| Compound | Symmetry | System | Method | Remark | Specific surface energy [J m-2] |
|---|---|---|---|---|---|
| hexagonal Pd2YB (20-23) surface | P6222 | - | r2SCAN meta-GGA | - | 1.82 |
| tetragonal SnInZr (116) surface | I41/amd | - | r2SCAN meta-GGA | - | 0.82 |
| cubic Cu2Ti4O (311) surface | Fd-3m | - | r2SCAN meta-GGA | - | 2.20 |
| orthorhombic VAl2O5 (110) surface | Cmcm | - | r²SCAN+rVV10 | - | 1.33 |
| orthorhombic Al3Nd2Si (111) surface | Pmm2 | - | r2SCAN meta-GGA | - | 1.14 |
| orthorhombic MgSrBaAs2 (011) surface | Cmc21 | - | r²SCAN+rVV10 | - | 0.82 |
| tetragonal SnAuCu (112) surface | I4/mmm | - | r²SCAN+rVV10 | - | 1.02 |
| sulvanite VCu3S4 (211) surface | - | - | r2SCAN meta-GGA | may be polar | 0.73 |
| CaAs2O6 | P-31m | (2-1-12) surface | r2SCAN meta-GGA | - | 0.98 |
| Sc3RuSi3 | Pnma | (001) surface | r2SCAN meta-GGA | - | 1.48 |
| tetragonal Y2O2Te (001) surface | I4/mmm | - | r2SCAN meta-GGA | - | 0.70 |
| hexagonal ZnNi3YB (10-10) surface | P6/mmm | non-spin-polarized | r2SCAN meta-GGA | - | 1.95 |
| tetragonal BiIn2Se (001) surface | I41/amd | - | r²SCAN+rVV10 | - | 0.41 |
| orthorhombic TiBi2O5 (010) surface | Cmc21 | - | r2SCAN meta-GGA | - | 0.67 |
| trigonal Ti2ZrC3 (10-12) surface | P-3m1 | - | r2SCAN meta-GGA | - | 1.67 |
| cubic PbMnRh2 (211) surface | Fm-3m | - | r2SCAN meta-GGA | - | 1.48 |
| monoclinic K2TeI6 (100) surface | P21/c | - | r²SCAN+rVV10 | - | 0.16 |
| Ti2InN | P63/mmc | (20-21) surface | r2SCAN meta-GGA | - | 1.63 |
| A15 Nb3Ge (100) surface | - | - | r2SCAN meta-GGA | - | 2.18 |
| cubic ZnZr (310) surface | Pm-3m | - | r2SCAN meta-GGA | - | 2.02 |
| orthorhombic Zn2Cd3TeSe4 (110) surface | Imm2 | - | r²SCAN+rVV10 | - | 0.58 |
| ilmenite-type SnCaO3 (0001) surface | - | - | r2SCAN meta-GGA | - | 0.93 |
| A15 Cr3Si (221) surface | - | non-spin-polarized | DFT (PBEsol) | - | 3.61 |
| AlN | F-43m | (110) surface | r2SCAN meta-GGA | - | 2.52 |
| Mg2SnGeN4 | I-42m | (211) surface | r2SCAN meta-GGA | may be polar | 2.01 |
| chalcopyrite SnCdAs2 (001) surface | I-42d | - | r²SCAN+rVV10 | - | 0.75 |
| Ga2SnSiS6 | Fdd2 | (001) surface | r²SCAN+rVV10 | - | 0.41 |
| rhombohedral GaFe6 (10-17) surface | R-3m | - | r2SCAN meta-GGA | - | 2.25 |
| orthorhombic AlPdHf (213) surface | Amm2 | - | r2SCAN meta-GGA | - | 1.88 |
| orthorhombic CaNa2I4 (100) surface | Cmmm | - | r²SCAN+rVV10 | - | 0.26 |
| orthorhombic Sn3Se4 (010) surface | Cmmm | - | r²SCAN+rVV10 | - | 0.28 |
| rhombohedral TiBaO3 (11-20) surface | R3m | - | r2SCAN meta-GGA | - | 1.16 |